First-principles data

Within RPBE//rev-vdW-DF2, the dissociation of adsorbed CH3CH2I into adsorbed C2H5 and I on Cl-precovered Ir(111) (7.8 Cl atoms per nm²) (1.03 nm² cell) (remark: the layer rearranges into a higher form than its reference, and a lower one may exist; the barrier may be too high, as the path starts above the reactants' lowest state; the search may have missed a lower arrangement of the layer; a lower path, on which other bonds change too, may exist) is found to have a reverse barrier referenced to the products adsorbed separately of 1.70 eV.